Crystal, Symmetry, Method, Heat of formation [eV atom⁻¹], observed
BeO₂H₂, P4₂/nmc, r²SCAN+rVV10, -1.74, BeO2H2 (alpha): formation enthalpy = -215.7 kcal/mol (298 K)